Calculated properties

CsCl-type CdPr / r²SCAN / scattering efficiency of the strongest Raman line: 0 ×10⁻⁹ per cm per sr / combined scattering efficiency of all Raman-active modes: 0 ×10⁻⁹ per cm per sr
B2 RuGa in Pm-3m / r²SCAN / scattering efficiency of the strongest Raman line: 0 ×10⁻⁹ per cm per sr / combined scattering efficiency of all Raman-active modes: 0 ×10⁻⁹ per cm per sr
L10 iron platinum in P4/mmm, no. 123 / r²SCAN / scattering efficiency of the strongest Raman line: 0 ×10⁻⁹ per cm per sr / combined scattering efficiency of all Raman-active modes: 0 ×10⁻⁹ per cm per sr
CsCl-type LaIn in Pm-3m / r²SCAN / scattering efficiency of the strongest Raman line: 0 ×10⁻⁹ per cm per sr / combined scattering efficiency of all Raman-active modes: 0 ×10⁻⁹ per cm per sr
BiBa₃O in Pm-3m, no. 221 / r²SCAN+rVV10 / scattering efficiency of the strongest Raman line: 0 ×10⁻⁹ per cm per sr / combined scattering efficiency of all Raman-active modes: 0 ×10⁻⁹ per cm per sr
cubic perovskite NbSrO₃ in Pm-3m, no. 221 / r²SCAN / scattering efficiency of the strongest Raman line: 0 ×10⁻⁹ per cm per sr / combined scattering efficiency of all Raman-active modes: 0 ×10⁻⁹ per cm per sr
NbIr3 in Pm-3m / r²SCAN / scattering efficiency of the strongest Raman line: 0 ×10⁻⁹ per cm per sr / combined scattering efficiency of all Raman-active modes: 0 ×10⁻⁹ per cm per sr
CsCl-type CdSc / r²SCAN / scattering efficiency of the strongest Raman line: 0 ×10⁻⁹ per cm per sr / combined scattering efficiency of all Raman-active modes: 0 ×10⁻⁹ per cm per sr
Cu₃Ni in Cmmm, no. 65 / r²SCAN / scattering efficiency of the strongest Raman line: 0 ×10⁻⁹ per cm per sr / combined scattering efficiency of all Raman-active modes: 0 ×10⁻⁹ per cm per sr
B2 RuV / r²SCAN / scattering efficiency of the strongest Raman line: 0 ×10⁻⁹ per cm per sr / combined scattering efficiency of all Raman-active modes: 0 ×10⁻⁹ per cm per sr
VTiN₂ in P4/mmm, no. 123 / r²SCAN / scattering efficiency of the strongest Raman line: 0 ×10⁻⁹ per cm per sr / combined scattering efficiency of all Raman-active modes: 0 ×10⁻⁹ per cm per sr
Ta₃TiC₄ in Pm-3m, no. 221 / r²SCAN / scattering efficiency of the strongest Raman line: 0 ×10⁻⁹ per cm per sr / combined scattering efficiency of all Raman-active modes: 0 ×10⁻⁹ per cm per sr